Simulation summary

Crystal; Space group; System; Theory; Remark; Result; observed
Pt4S2Se3Te3; Pm, No. 6; neutral point defect V_Se (site 1 of 3), relative to the pure elements, supercell of 24 atoms; rMS-RPBEl; doubtful: it includes the strain energy of another functional's geometry; formation energy 1.3 eV; -
In7P2As4Sb; Cm, No. 8; point defect Pb_In (site 7 of 7), site fraction 1/21; r2SCAN meta-GGA; -; "cell length a 7.520 Å; lattice constant b 4.343 Å; c lattice constant 24.93 Å; avg. dopant–NN distance (4 neighbors) 2.775 Å; relative change in mean atomic volume 1.052 %"; -
TiCu2Al(10-10) slab; P63/mmc, No. 194; 7.1 Å thick film; HSE06 hybrid DFT; doubtful: it includes the strain energy of another functional's geometry; E_surf 2.3 J m-2; -
MoMn2Ga(110) slab; P4/mmm, No. 123; 8.4 Å thick film; r2SCAN meta-GGA; doubtful; E_surf 1.7 J m-2; -
chalcopyrite AIS; -; point defect Mo_Ag, site fraction 1/8; HISS; doubtful: the moment doesn't fit the electron count, so bands are partly filled on this k-mesh; "calculated largest Eg near the Fermi energy 0.600 eV; calculated E_LUMO − E_HOMO 0.000 eV; net magnetic moment of the simulation cell (spin only) 1.25 μ_B; largest atomic spin magnetic moment 0.659 μ_B"; undoped AgInS2 (chalcopyrite, I-42d): band gap 1.9 eV (direct, at unspecified low temperature, electroreflectance)
WMo3S4Se4; Pmm2, No. 25; point defect P_Se (next to 3 Mo), site fraction 1/8; r²SCAN+rVV10; -; "cell length a 3.242 Å; lattice constant b 12.58 Å; c lattice constant 5.614 Å; avg. dopant–NN distance (3 neighbors) 2.403 Å; relative change in mean atomic volume -1.595 %"; -
Cu2In2S3Te; C2, No. 5; point defect Pb_Cu, site fraction 1/8; DFT (PBEsol); -; ΔE_sub 1.1 eV; -
Al4NAs3; C2, No. 5; neutral point defect H_i, 48 atoms/cell; DFT (PBEsol); -; maximum displacement of a host atom from its unrelaxed position 0.826 Å; -
Ga7AlTe4Se4; P3m1, No. 156; -; HISS; -; "calculated largest Eg near the Fermi energy 1.188 eV; calculated E_LUMO − E_HOMO 1.188 eV"; -
Ti3Zn2O; P4132; (001) surface, 6.7 Å film; HISS; doubtful: it includes the strain energy of another functional's geometry; E_surf 2.0 J m-2; -
HfVZrCrN4; Pmm2; -; TM; -; cell volume per atom 10 Å^3/atom; -
thortveitite-type indium disilicate; -; point defect Te_In, site fraction 1/10; HSE06 hybrid DFT; doubtful: a missing or small moment may come from starting with too little spin, or none; ΔE_sub 4.9 eV; -